Computed values

compound, functional, remark, Ehrlich-Schwoebel barrier by exchange (descent saddle less terrace saddle) [eV]
individual Co adatom at the Zr(0001) B-step with triangular microfacets, DFT (PBEsol), "the same calculation in r2SCAN+rVV10 missed its lab check on barriers; relaxed in another spin state, of nearly the same energy; functionals disagree on its spin", -0.118